Simulation summary

Within PET-OMAD-S+D3(BJ) (machine-learned potential), LiScS2 (R-3m) (-3% biaxial strain in the (0001) plane, other dimensions held) (remark: without LO-TO splitting) is found to have a highest-frequency Γ mode without LO–TO splitting of 404 1/cm.

monoclinic CGe3Si8 (No. 8) (-4.5% [100] uniaxial strain, lateral dimensions fixed) was studied in r²SCAN, where its mean NN distance equals 2.196 Å, its shortest bond length from C to its first coordination sphere equals 1.925 Å and its first-shell C bond distance (max.) equals 2.110 Å.

tetragonal HfO8Zr3 (No. 115) was studied in PBEsol0, where its calculated band gap E_g equals 6.48 eV.

Within LDA, tetragonal O6Pb2SnZr (No. 99) is found to have an electron effective mass of 0.34 mₑ.

Within GGA-PBE, filled skutterudite Fe4LaSb12 ((111) plane strained biaxially by +2.25%, remaining dimensions unchanged) is found to have a magnetic moment of 0.06 μB per atom.

Within r²SCAN, Mg2Cr3AlO8 (C2/m) is found to have a magnetic moment of 0.21 μB per atom.

cubic AgAuGa2 (No. 225) (at 3 GPa) was studied in GGA-PBE, where its lattice parameter along the a axis equals 6.535 Å, its mass per unit volume equals 10.57 g/cm³, its mean NN distance equals 2.830 Å, its shortest bond length from Ag to its first coordination sphere equals 2.830 Å, its first-shell Ag bond distance (max.) equals 2.830 Å and its change in cell volume equals -3.764 %.

rhombohedral BiLa2O6Ru (No. 146) (at 7.5 GPa) was studied in GGA-PBE, where its magnetic moment equals 0.10 μB per atom.

monoclinic Al3Cd2GaS8 (No. 5) (biaxially strained by +4.5% in the (010) plane) was studied in r²SCAN, where its strain-induced change in total energy equals 12.01 meV/atom and its mean in-plane stress (negative in compression) equals 1.873 GPa.

Within r²SCAN, hexagonal moly disilicide ((0001) plane strained biaxially by +3%, remaining dimensions unchanged) is found to have a calculated band gap E_g of 0.16 eV.

Within HSE06@PBE, rhombohedral Al2O6PbZr (No. 155) is found to have a calculated band gap E_g of 3.63 eV.

tetragonal Hf3S8Zr (No. 115) was studied in vdW-DF-C09, where its hole effective mass m_h* harmonically averaged over directions equals 0.363 mₑ.

Within PBE+D3(BJ), HfSnSe4 (C2/m) (+2.4% biaxial strain in the (100) plane) is found to have a strain-induced change in total energy of 10.38 meV/atom and a mean in-plane stress (negative in compression) of 2.707 GPa.

SiO2 (P6222) was studied in BKS (force field), where its energy per atom referenced to the P41212 structure equals -45.38 meV/atom.

tetragonal BaH6Li2Sr (No. 123) was studied in PET-OMat-S (machine-learned potential), where its volume equals 12.0 Å³ per atom.

Within r²SCAN, B20 iron monosilicide is found to have a volume of 10.7 Å³ per atom.

Within SCAN, Ru3SiGe4 (P3m1) (-2.25% biaxial strain in the (0001) plane) is found to have a DOS near E_F (about ±0.2 eV) of 0.673 states/eV per atom.

tetragonal CNNbZr (No. 123) was studied in GGA-PBEsol, where its C13 equals 115.8 GPa, its C33 equals 579.4 GPa, its C44 equals 148.2 GPa, its isotropic Poisson ratio (VRH) equals 0.235, its longitudinal acoustic velocity (polycrystalline average) equals 8.398 km s⁻¹ and its polycrystalline shear wave velocity equals 4.941 km s⁻¹.

TiSiO4 (F-43m) was studied in PBE+U, where its lowest zone-center optical phonon frequency (negative if imaginary) equals -43.12 1/cm.

Within AM05+U, Li3Fe3PdO8 (R-3m) (-0.8% biaxial strain in the (0001) plane) is found to have a magnetic moment of 1.00 μB per atom.

Within GGA-PBEsol, rhombohedral CdN2Ti (No. 166) is found to have an electron effective mass of 1.19 mₑ.

marcasite-type ruthenium diarsenide was studied in GGA-PBE, where its calculated smallest direct gap equals 0.781 eV.

Within GLLB-SC, rhombohedral CsH6KO6Sn (No. 146) (remark: doubtful) is found to have a hole effective mass m_h* harmonically averaged over directions of 3.994 mₑ.

Within GGA-PBEsol, hexagonal As2PTlZn3 (No. 187) (biaxially strained by -1% in the (0001) plane) (remark: doubtful) is found to have a mean in-plane stress (negative in compression) of -1.448 GPa.